Calculated properties

- elemental silicon, Ge<sub>Si</sub>–C<sub>i</sub> center, charge -1, spin 1/2, about Cs symmetry, nucleus: Si with 4 Si at 2.36 to 2.43 Å, 5.72 Å from the atom with the most spin: PBEsol on HSE06 geometries spin-up minus spin-down electron count in the atom's Voronoi cell 0.034 electrons
- 4H-carborundum, B<sub>C</sub>–F<sub>i</sub> center, 4H polytype, charge +1, spin 1/2, on the quasi-cubic site of C, about Cs symmetry, nucleus: Si with 3 C at 1.84 to 1.87 Å and 1 B at 2.08 Å, 2.08 Å from the atom with the most spin: r2SCAN on HSE06 geometries spin-up minus spin-down electron count in the atom's Voronoi cell 0.136 electrons
- baddeleyite-type hafnium(IV) oxide, point defect Ni<sub>i</sub>, charge +1, spin 1/2, about Ci symmetry, nucleus: Hf with 7 O at 2.03 to 2.28 Å, 4.72 Å from the atom with the most spin, mean of 2 alike: DD-PBE0 on HSE06 geometries spin-up minus spin-down electron count in the atom's Voronoi cell -0.001 electrons